DFT results

C6H8N2O3 (space group P-1, No. 2)
functional: r²SCAN+rVV10
average electron effective mass: 6.90 m0

Ca-Pd-Pt compound Ca6PdPt2 (space group Immm, No. 71)
functional: r2SCAN meta-GGA
reflectivity (450 nm): 45 %
reflectivity (550 nm): 73 %
reflectivity (633 nm): 66 %
reflectivity (650 nm): 66 %